Compound, Space group, Theory, Calculated least direct gap [eV], Calculated band gap with spin-orbit coupling [eV]
AgCuZnSnTe4, I-4, hybrid DFT (HSE06), 0.43, 0.19